Calculated properties

tetragonal CuZn2P2O8 (I4cm, no. 108) by DFT (r2SCAN) => calculated band-gap energy 1.83 eV
monoclinic B2As (C2/m, no. 12) by hybrid DFT (HSE06) => calculated band-gap energy 2.32 eV
tetragonal CoNbC (P4/mmm, no. 123) by DFT (r2SCAN) => calculated band-gap energy 0.00 eV
monoclinic Sc2Zn2O5 (P21/c, no. 14) by DFT (r2SCAN) => calculated band-gap energy 1.69 eV
hexagonal Ti3Mg2O8 (P63mc, no. 186) by DFT (r2SCAN) => calculated band-gap energy 3.17 eV
hexagonal Mn3Nb3GeSiB (P-6, no. 174) by DFT (PBEsol) => calculated band-gap energy 0.00 eV
AgBiO3 (R-3) by hybrid DFT (HSE06) => calculated band-gap energy 0.00 eV; vs observed: optical gap = 0.8 eV (diffuse reflectance)
BaFeTe3 (P42/m) by DFT (r2SCAN) => calculated band-gap energy 0.00 eV
AlMoB MAB phase (Cmcm, no. 63) by DFT (r2SCAN) => calculated band-gap energy 0.00 eV; vs observed: band gap = 0 eV (metallic, no gap)
Rb2AuBi (Cmcm) by r2SCAN+rVV10 => calculated band-gap energy 1.26 eV
monoclinic IrTiMnO6 (P21/c, no. 14) by r2SCAN+U => calculated band-gap energy 0.00 eV
monoclinic OsO3 (P21/c, no. 14) by r2SCAN+rVV10 => calculated band-gap energy 0.00 eV
tetragonal Ag2CoFe (P4/mmm, no. 123) by DFT (r2SCAN) => calculated band-gap energy 0.00 eV
MgBe3GeB3P3O18 (P-6c2) by hybrid DFT (HSE06) => calculated band-gap energy 7.03 eV
InGe2 (C2/m) by DFT (r2SCAN) => calculated band-gap energy 0.00 eV
monoclinic Mo8O21 (C2, no. 5) by hybrid DFT (HSE06) => calculated band-gap energy 0.95 eV